Simulation summary

[PBEsol] Sc2Si4Y (Immm) (remark: without LO-TO splitting): ω_max(Γ) = 468 1/cm